HSE06 gives Ta2Mo4BC3 (space group Amm2) (remark: doubtful: it includes the strain energy of another functional's geometry) an excess enthalpy over a mechanical mixture of P4/mbm TaMo2B2 and P4/mbm TaMo2C2 of 26.16 meV/atom.
r2SCAN predicts that TaMo2BC (space group Pmc21) (remark: doubtful: the cell and its end members may not have kept one structure) has an excess enthalpy over a mechanical mixture of P4/mbm TaMo2B2 and P4/mbm TaMo2C2 of 56.79 meV/atom.
PET-MAD-S 1.6 (machine-learned potential) gives Ta2Mo4B3C (space group Amm2) (remark: doubtful: the cell and its end members may not have kept one structure) an excess enthalpy over a mechanical mixture of P4/mbm TaMo2B2 and P4/mbm TaMo2C2 of 29.63 meV/atom.